Calculated properties

Task: estimate the DFT-PBEsol result for a (010) slab of CaAgSb in Pnma (film thickness 9.1 Å).
Answer: ionization potential 3.72 eV

Q: What does DFT-PBEsol give for the (100) surface of Sr3AsSb in Pmmn (4.7 Å film)?
A: The ionization potential is 2.85 eV.

Task: estimate the DFT (LDA) result for a sheet of Sc2S3 in P-3m1 (3 layers).
Answer: ionization potential 7.05 eV

Task: estimate the DFT-PBEsol result for a sheet of ordered W0.5Mo0.5S2.
Answer: ionization potential 5.85 eV